r²SCAN predicts that Zr5FeSn2 [No. 140] has a calculated density of 7.26 g/cm3, an energy relative to the most stable decomposition products of 30 meV/atom, an energy of cohesion of 5.38 eV atom⁻¹ and an electronic density of states at the Fermi level N(EF) of 0.75 per eV per atom. Experiment gives Li2NiF4 (inverse spinel, Fd-3m) a density of 3.44 g/cm³. r²SCAN gives Li2NiF4 [P1] a calculated density of 3.51 g/cm3, an energy relative to the most stable decomposition products of 29 meV/atom and an energy of cohesion of 4.37 eV atom⁻¹. r²SCAN gives LaNiSn2 [No. 63] a calculated density of 7.67 g/cm3, an energy relative to the most stable decomposition products of -25 meV/atom, an energy of cohesion of 4.47 eV atom⁻¹ and an electronic density of states at the Fermi level N(EF) of 0.47 per eV per atom. r²SCAN gives HfFe2P2 [I4/mmm] a calculated density of 9.43 g/cm3, an energy of cohesion of 5.22 eV atom⁻¹ and an electronic density of states at the Fermi level N(EF) of 0.39 per eV per atom. r2SCAN+rVV10 gives NaGaS2 [I-42d] a calculated density of 2.93 g/cm3, an energy relative to the most stable decomposition products of -44 meV/atom and an energy of cohesion of 3.70 eV atom⁻¹. r²SCAN gives NaBa2Cd6 [No. 141] a calculated density of 6.21 g/cm3, an energy of cohesion of 1.55 eV atom⁻¹ and an electronic density of states at the Fermi level N(EF) of 0.59 per eV per atom. r2SCAN+U predicts that Li2Ni2TiO5 [No. 8] has a calculated density of 4.77 g/cm3 and an energy relative to the most stable decomposition products of 60 meV/atom. r²SCAN gives Li3PdH7 [No. 8] a calculated density of 2.12 g/cm3 and an energy relative to the most stable decomposition products of 96 meV/atom. r²SCAN gives TaCo2B4 [No. 137] a calculated density of 9.70 g/cm3, an energy of cohesion of 6.48 eV atom⁻¹ and an electronic density of states at the Fermi level N(EF) of 0.318 per eV per atom. Experiment gives TaAs2 (C2/m) a density of 10.34 g/cm³ (NbAs2 type, X-ray density, X-ray diffraction). r²SCAN predicts that TaAs2 (tantalum diarsenide) [No. 12] has a calculated density of 10.14 g/cm3, an energy relative to the most stable decomposition products of -113 meV/atom, an energy of cohesion of 5.10 eV atom⁻¹ and an electronic density of states at the Fermi level N(EF) of 0.07 per eV per atom. Experimentally, Cs3Sb (cubic, Fm-3m) has a density of 4.4 g/cm³. GGA-PBE predicts that Cs3Sb (cesium antimonide) [No. 221] has a calculated density of 1.96 g/cm3, an energy relative to the most stable decomposition products of 148 meV/atom, an energy of cohesion of 1.43 eV atom⁻¹ and an electronic density of states at the Fermi level N(EF) of 0.54 per eV per atom. Experimentally, KCdCl3 (E24, Pnma) has a density of 3.33 g/cm³. r2SCAN+U gives KCdCl3 [C2/c] (no spin) a calculated density of 3.05 g/cm3. r²SCAN gives Co6Ni16Si7 [No. 139] a calculated density of 7.62 g/cm3, an energy relative to the most stable decomposition products of 112 meV/atom, an energy of cohesion of 4.95 eV atom⁻¹ and an electronic density of states at the Fermi level N(EF) of 0.63 per eV per atom. r²SCAN gives Co3AuN [Pm-3m] a calculated density of 11.51 g/cm3, an energy relative to the most stable decomposition products of 23 meV/atom, an energy of cohesion of 4.46 eV atom⁻¹ and an electronic density of states at the Fermi level N(EF) of 0.36 per eV per atom. Experimentally, La2O3 (P-3m1) has a density of 6500 kg/m³ and a cohesive energy of 7.052 eV per atom (heats of formation). r²SCAN predicts that La2O3 (lanthanum oxide) [No. 62] has a calculated density of 6.83 g/cm3, an energy relative to the most stable decomposition products of 75 meV/atom and an energy of cohesion of 6.88 eV atom⁻¹. GGA-PBE gives WNi3C [No. 221] a calculated density of 11.11 g/cm3, an energy relative to the most stable decomposition products of 603 meV/atom, an energy of cohesion of 5.60 eV atom⁻¹ and an electronic density of states at the Fermi level N(EF) of 1.13 per eV per atom. r2SCAN+rVV10 predicts that TiSeI [No. 11] has a calculated density of 5.19 g/cm3, an energy relative to the most stable decomposition products of 20 meV/atom, an energy of cohesion of 4.19 eV atom⁻¹ and an electronic density of states at the Fermi level N(EF) of 0.31 per eV per atom. r2SCAN+rVV10 gives Cs2SnSe3 [No. 12] a calculated density of 4.38 g/cm3, an energy relative to the most stable decomposition products of -29 meV/atom and an energy of cohesion of 3.30 eV atom⁻¹. GGA-PBE gives YbHfO3 [No. 62] a calculated density of 10.17 g/cm3, an energy relative to the most stable decomposition products of -32 meV/atom and an energy of cohesion of 6.77 eV atom⁻¹. r²SCAN predicts that Re4B5 [No. 194] has a calculated density of 14.63 g/cm3, an energy relative to the most stable decomposition products of 25 meV/atom, an energy of cohesion of 7.16 eV atom⁻¹ and an electronic density of states at the Fermi level N(EF) of 0.23 per eV per atom. In experiments on Tl4SnSe3 (P4/ncc), the density is 8.43 g/cm³ (calculated from X-ray cell). r2SCAN+rVV10 gives Tl4SnSe3 [I4/mcm] a calculated density of 8.77 g/cm3, an energy of cohesion of 3.03 eV atom⁻¹ and an electronic density of states at the Fermi level N(EF) of 0.00 per eV per atom. In the lab, SnBr2 (Pnma) shows a density of 4.92 g/cm³ and a cohesive energy of 2.71 eV per atom (heats of formation). r2SCAN+rVV10 predicts that SnBr2 (tin(II) bromide) [No. 62] has a calculated density of 5.00 g/cm3, an energy relative to the most stable decomposition products of 7 meV/atom and an energy of cohesion of 2.97 eV atom⁻¹. r²SCAN gives U2WC3 [No. 194] a calculated density of 14.91 g/cm3, an energy relative to the most stable decomposition products of 74 meV/atom, an energy of cohesion of 7.22 eV atom⁻¹ and an electronic density of states at the Fermi level N(EF) of 0.67 per eV per atom. r2SCAN+rVV10 predicts that Ta5C3Sb [P-3m1] has a calculated density of 13.40 g/cm3, an energy relative to the most stable decomposition products of 40 meV/atom, an energy of cohesion of 8.12 eV atom⁻¹ and an electronic density of states at the Fermi level N(EF) of 0.34 per eV per atom. Experimentally, BaAg2Sn2 (I4/mmm) has a density of 7.47 g/cm³ (ThCr2Si2 type, X-ray density, X-ray diffraction). GGA-PBE predicts that BaAg2Sn2 [No. 139] has a calculated density of 7.09 g/cm3, an energy relative to the most stable decomposition products of -22 meV/atom, an energy of cohesion of 3.06 eV atom⁻¹ and an electronic density of states at the Fermi level N(EF) of 0.37 per eV per atom. Experimentally, BaThF6 (phase not stated) has a density of 6.7 g/cm³. r²SCAN gives BaThF6 [No. 187] a calculated density of 6.67 g/cm3, an energy relative to the most stable decomposition products of 88 meV/atom and an energy of cohesion of 5.95 eV atom⁻¹. GGA-PBEsol predicts that LiPd2 [Fd-3m] has a calculated density of 7.52 g/cm3 and an electronic density of states at the Fermi level N(EF) of 0.47 per eV per atom. r²SCAN predicts that Li2Mn5Ga5 [No. 164] has a calculated density of 6.11 g/cm3, an energy of cohesion of 3.01 eV atom⁻¹ and an electronic density of states at the Fermi level N(EF) of 0.49 per eV per atom. r2SCAN+rVV10 predicts that Cu2(AsO4)Br [No. 11] has a calculated density of 5.00 g/cm3, an energy relative to the most stable decomposition products of 56 meV/atom and an energy of cohesion of 3.96 eV atom⁻¹. Experimentally, Mg3N2 (Ia-3) has a cohesive energy of 439.58 kcal/mol (0 K). Experimentally, Mg3N2 (body-centred cubic, Ia-3) has a density of 2.71 g/cm³. r²SCAN predicts that Mg3N2 (magnesium nitride) [No. 194] has a calculated density of 2.68 g/cm3 and an energy of cohesion of 3.80 eV atom⁻¹. GGA-PBE gives CaBe2Si2 [No. 139] (no spin) a calculated density of 2.52 g/cm3, an energy of cohesion of 3.93 eV atom⁻¹ and an electronic density of states at the Fermi level N(EF) of 0.21 per eV per atom. r²SCAN gives tetragonal sodium thioantimonate [No. 114] a calculated density of 2.84 g/cm3, an energy relative to the most stable decomposition products of -20 meV/atom and an energy of cohesion of 3.14 eV atom⁻¹.